Simulation summary

1. SmCoGe2 in Cmcm: r2SCAN average second-order on-site IFC of Sm atoms 102 N/m, average second-order on-site IFC of Co atoms 169 N/m, average second-order on-site IFC of Ge atoms 135 N/m
2. D024 TiPd3: r2SCAN electron–phonon mass-enhancement parameter λ 0.22, share of the total EPC constant due to the three lowest-frequency phonon branches 8 %, critical temperature for superconductivity 0.00 K, superconducting Tc from anisotropic theory 0.00 K, electronic specific heat coefficient γ including electron-phonon enhancement 4.3 mJ/(K² mol of formula units), N(E_F) for both spins 0.37 per eV per atom
3. CaNi2O4 in P2/c, monoclinic: r2SCAN+U and HSE06 highest longitudinal-optic (LO) polar mode frequency 687 cm-1
4. Ba3CaNb2O9 in P-3m1: r2SCAN (remark: has imaginary modes) minimum phonon frequency (negative if imaginary) -56 cm-1, largest phonon frequency in the Brillouin zone 827 cm-1, highest Γ-point LO phonon wavenumber 820 cm-1